Calculated properties

Task: estimate the PET-MAD-S 1.6 (machine-learned potential) result for the (110) face of tetragonal Au₅Ag₄Al intermetallic (#123) (thickness t = 6.2 Å).
Answer: surface energy σ 1.0 J/m²

Q: What does r2SCAN+D3(BJ) give for the (110) face of orthorhombic francium selenide (Fr₂Se₃) (#36) (thickness t = 19.5 Å)?
A: The surface energy σ is 0.2 J/m².

Q: What does TM give for the (111) face of cubic ZrCd₃ intermetallic (#221) (thickness t = 7.5 Å) (remark: doubtful: it includes the strain energy of another functional's geometry)?
A: The surface energy σ is 1.5 J/m².

Task: estimate the r2SCAN+rVV10 result for the (001) face of monoclinic Pt₅Ni₄ intermetallic (#12) (thickness t = 7.6 Å).
Answer: surface energy σ 2.5 J/m²

Task: estimate the MACE-MPA-0 (machine-learned potential) result for the (110) face of orthorhombic manganese zinc nitride (MnZn₂N₃) (#36) (thickness t = 9.4 Å) (remark: not the ground state).
Answer: surface energy σ 1.1 J/m²

Q: What does HSE06 give for the (001) face of orthorhombic Mn₂Pt₆Ni intermetallic (#69) (thickness t = 5.8 Å) (remark: not the ground state; doubtful: it includes the strain energy of another functional's geometry)?
A: The surface energy σ is 1.9 J/m².

Q: What does MEAM (force field) give for the (110) surface of Pd5Cu4 (I4/mmm) (22.7 Å film)?
A: The surface energy σ is 1.6 J/m².

Task: estimate the PBEsol+D3(BJ) result for the (010) face of orthorhombic Ca₂PF (#59) (thickness t = 10.6 Å) (remark: doubtful: it includes the strain energy of another functional's geometry).
Answer: surface energy σ 1.1 J/m²

Task: estimate the PET-OMAD-S (machine-learned potential) result for the (110) face of tetragonal Mg₃RhCu₂ intermetallic (#123) (thickness t = 8.9 Å).
Answer: surface energy σ 1.2 J/m²

Task: estimate the HISS result for the (100) face of tetragonal Sc₄SbTe₃ (#139) (thickness t = 14.5 Å) (remark: doubtful: it includes the strain energy of another functional's geometry).
Answer: surface energy σ 0.4 J/m²

Q: What does LDA give for the (110) surface of Co3CuAl4 (P4/mmm) (4.0 Å film) (remark: doubtful: it includes the strain energy of another functional's geometry)?
A: The surface energy σ is 2.4 J/m².

Task: estimate the r2SCAN result for the (101) surface of NbIr2 (I41/amd) (7.7 Å film).
Answer: surface energy σ 3.2 J/m²

Task: estimate the r2SCAN result for the (010) face of orthorhombic francium lithium arsenide (FrLi₂As) (#59) (thickness t = 17.6 Å).
Answer: surface energy σ 0.3 J/m²

Task: estimate the LAK result for the (001) surface of wolframite-type MgWO4 (P2/c) (9.9 Å film) (remark: doubtful: it includes the strain energy of another functional's geometry).
Answer: surface energy σ 1.3 J/m²

Q: What does PET-OMAD-S (machine-learned potential) give for the (110) face of orthorhombic Cu₂SiS₃ (#36) (thickness t = 16.3 Å)?
A: The surface energy σ is 0.4 J/m².

Q: What does PBEsol give for the (101̄0) face of hexagonal calcium palladium indium germanide (Ca₃Pd₂In₃Ge) (#189) (thickness t = 13.1 Å)?
A: The surface energy σ is 0.9 J/m².